Computed values

RPBE//rev-vdW-DF2 gives the reaction Cu(hfac)2* → Cu(CF3C(O)CC(CF3)O)(hfac)* + H* on Al-terminated θ-CuAl2(001) (hfac: hexafluoroacetylacetonate) (remark: the surface itself rearranges; it probably has a faster way to split) an activation barrier from the adsorbed reactant of 2.33 eV and an energy of the transition state relative to the gas-phase reactant of -0.94 eV.